Within RPBE-D3//r²SCAN+rVV10, Ge(OEt)4 adsorbed on hydroxylated α-Al2O3(0001), with 15.3 bridging OH per nm² (coverage 0.73 × 10¹⁴ cm⁻², molecular state) (remark: not checked against measurements) is found to have an adsorption energy (negative if bound) of -1.19 eV.
A surface Ir atom (bonded to H and 9 Ir; 0.1 Å above the adsorbate-free surface's top heavy atom) beside reacted Ru(EtCp)2 (split into C14H17Ru (on Ir) and H (on Ir)) on bare Ir(111) (coverage 0.98 per nm²) was studied in RPBE ΔSCF on r²SCAN+rVV10 geometries (remark: its lab check passed, but had no case like this; other products may be lower), where its core-level Ir 4f7/2 binding energy (from the Fermi level, calibrated to one measured line) equals 60.62 eV and its core-level Ir 4f7/2 binding-energy shift (relative to the substrate's own line) equals -0.19 eV.
Within HSE06 on r²SCAN geometries, the 84 O atoms in a-In-Zn-O (cation ratio In:Zn = 1:2) (quenched structure 2, no defects) (remark: such values missed their lab check; a learned potential made the glass) is found to have a mean size of the quadrupole coupling C_Q of ¹⁷O (over all) of 2.86 MHz, a mean size of the quadrupole coupling C_Q of ¹⁷O (over the 12 bonded to 3 metals) of 4.25 MHz, a mean size of the quadrupole coupling C_Q of ¹⁷O (over the 69 bonded to 4 metals) of 2.66 MHz and a mean size of the quadrupole coupling C_Q of ¹⁷O (over the 3 bonded to 5 metals) of 1.86 MHz.
Within r²SCAN ΔSCF on r²SCAN+rVV10 geometries, an N atom (bonded to 2 C and Hf) of intact adsorbed HfCp(NMe2)3 on bare monoclinic ZrO2(-111) (coverage 0.75 per nm²) (remark: its lab check passed, but had no case like this) is found to have a core-level N 1s binding energy (from the vacuum level of the adsorbate-free surface, calibrated to one measured line) of 402.50 eV.
Within rev-vdW-DF2//r²SCAN+rVV10, HfCl4 adsorbed on a full inhibitor layer of aniline (bound by aniline + OH* → C6H6N* + H2O; 3.9 per nm²) on a-Ta2O5 with a surface OH coverage of 4.7 per nm² (slab cell with a surface area of 1.27 nm²) (remark: not checked against measurements; one patch of a glass that a learned potential made; the slab has a lower form) is found to have a molecular adsorption energy (negative if bound) of -0.51 eV.
the surface reaction SiF2_ads → SiF_ads + F_ads on single-crystal Mo(110) was studied in rev-vdW-DF2 (remark: this method missed its lab check), where its activation barrier from the adsorbed reactant equals 0.30 eV and its energy of the transition state relative to the gas-phase reactant equals -2.10 eV.
Within r²SCAN, an O atom (bonded to 1 In, 1 Ga and 2 Zn; 2.78 Å from the defect) at an O vacancy (charge 0; the missing O was bonded to 1 In and 3 Zn; nearest metals In at 1.7 Å, Zn at 2.0 Å, Zn at 2.3 Å, Zn at 2.5 Å and Zn at 3.4 Å) in amorphous In-Ga-Zn-O (In:Ga:Zn = 3:1:2) (remark: not checked against measurements; a learned potential made the glass; it may ionize in a larger cell; with the core hole its sign may differ) is found to have an initial-state O 1s binding-energy shift (relative to its element's mean in the defect-free film) of 0.14 eV and an initial-state O 1s binding-energy shift (relative to the same atom without the defect) of 0.30 eV.
An O atom (bonded to 2 Si at 1.64 Å with an angle of 133°; 2.3 Å from the defect's centre; 0.4 Å into the amorphous SiO2 from the interface) at a regular Si-Si bond (charge 0; 1.4 Å into the Si0.75Ge0.25 from the interface) in a stack of SiO2 on Si0.75Ge0.25(001) biaxially strained to the Si lattice constant was studied in r²SCAN ΔSCF on HSE06 geometries (remark: atoms' shifts narrowly missed their lab check; one small model of the interface; the alloy is an ordered stand-in; atoms move off their sites), where its core-level O 1s binding-energy shift (relative to the mean line inside the amorphous SiO2 without the defect) equals -0.95 eV.
Within PBEsol, W on Al's site in CuAl in C2/m (the 4i Al site whose nearest neighbor is Cu at 2.50 Å, cell with β = 125°) (remark: not checked against measurements) is found to have a formation energy relative to that of W's most stable site (extreme Cu-rich limit, where a native defect costs no energy) of 1.21 eV, a formation energy relative to that of W's most stable site (extreme Al-rich limit, where a native defect costs no energy) of 2.14 eV and a formation energy relative to that of W's most stable site (chemical potentials midway between their two extremes) of 1.68 eV.
A nearest-neighbor B(Si)–V(O) pair in alpha-quartz SiO2 (global-minimum configuration found for each charge state) was studied in DD-r²SCAN (remark: its two charges lie on unlike sites or axes; not checked against measurements), where its transition level above valence band (+1/0) equals 6.41 eV, its pressure coefficient of the transition level's height above the valence band (+1/0) equals 6 meV/GPa and its pressure coefficient of the transition level's depth below the conduction band (+1/0) equals 123 meV/GPa.
A Si dangling bond (backed by three Si, a model of the Pb1 centre) near the interface of SiO2 on Si(001) under 1.5% biaxial compression (1.0 Å into the Si from interface 1) was studied in HSE06 (remark: one site in one model; this method failed its lab check), where its vertical level above valence band of Si (charge 0 to -1) equals 1.24 eV, its relaxation energy after the vertical transition (charge 0 to -1) equals 0.29 eV, its vertical level above valence band of Si (charge -1 to 0) equals 0.50 eV, its relaxation energy after the vertical transition (charge -1 to 0) equals 0.45 eV and its mass-weighted displacement ΔQ between the charge states (0/-1) equals 3.2 amu^½ Å.
Within rev-vdW-DF2//r²SCAN+rVV10, the removal of one surface atom as AlH3(g) on NiAl (110) surface, bare before adsorption, with 26.0 × 10¹⁴ H atoms/cm² adsorbed (A = 0.92 nm² per surface cell) (remark: not checked against measurements; a rebuilt layer, which a real surface needn't reach; an upper bound) is found to have a removal energy (at the easiest site found, with any ligands taken from the surface) of 1.29 eV.
polar o-Hf0.5Zr0.5O2 with 6.25% of the cations replaced by Al and 1.56% of the O sites left vacant as compensation ((001) film with εxx = εyy = -1% in the film plane, one Hf15Zr15Al2O63 SQS supercell, homogeneous reversal, former spacer layers carrying the polarization afterwards and former polar layers acting as spacers) was studied in r²SCAN (remark: not checked against measurements), where its switching barrier equals 38.9 meV per formula unit, its energy of the reversed state relative to the start, with the dopants left in place equals 24.5 meV per formula unit and its spontaneous polarization (half the charge switched along c) equals 43.2 μC/cm².
Within LAK on r²SCAN geometries, an O atom (neighbours Ga at 1.83 Å (which has 4 O), Ga at 1.90 Å (4 O), In at 2.16 Å (5 O); 2.46 Å from the defect) at an O vacancy (charge +1; the missing O was bonded to 1 In and 2 Ga; nearest metals Ga at 2.1 Å, In at 2.1 Å, Ga at 2.6 Å, Ga at 2.9 Å and Ga at 3.4 Å) in a-In-Ga-O (cation ratio In:Ga = 1:5) (remark: a learned potential made the glass; it may ionize in a larger cell; this form is never the stable one in HSE06) is found to have a net s spin on the atom (in its PAW sphere) of 0.015 electrons and a net p spin on the atom (in its PAW sphere) of 0.045 electrons.
NH2 overlayer on Rh(111) (lateral cell area: 1.01 nm²) was studied in RPBE//rev-vdW-DF2 (remark: lies above a mixture of thinner and denser layers in rev-vdW-DF2), where its mean formation energy per adsorbate (9.9 per nm², against NH3(g) and H2(g)) equals 0.58 eV.
Within RPBE//rev-vdW-DF2, the surface reaction CCCCHO(ads) + O(ads) → CCCCO(ads) + OH(ads) on Ru(10-11) is found to have an activation barrier from the separately adsorbed reactants of 1.89 eV.